Crystal & Symmetry & Case & Theory & Result & measured \\
\hline
YGa$_2$BN$_4$ & #156 & - & r²SCAN & cell volume per atom 11.6 Å^3/atom & - \\
Cu2ScAlO4 & P2/m & - & PBEsol & formation energy per atom -2.25 eV per atom & - \\
MgZnSi2O6 & R3 & - & GW (G₀W₀@PBEsol) & calculated E$_g$ 7.48 eV & - \\
Mo$_4$Ti & #166 & at 4 GPa & PBEsol & cell volume per atom 15.5 Å^3/atom & - \\
anatase TiO$_2$ & - & -3% biaxial strain parallel to (100) & optB86b-vdW & hole effective mass (harmonic mean over directions) 1.417 m₀; elastic strain energy 22.43 meV/atom; mean in-plane normal stress in the tension-positive convention -10.96 GPa & unstrained TiO2 (anatase, I41/amd): hole mass 0.8 m_e \\
PtWSe4 & P2/m & at 1 GPa & rev-vdW-DF2 & cell volume per atom 21.1 Å^3/atom & - \\
Cd$_2$MgSe$_3$ & #186 & - & HSE06@PBE & calculated E$_g$ 1.79 eV & - \\
SnPb$_6$S$_7$ & #148 & - & PBE & formation energy per atom -0.62 eV per atom & - \\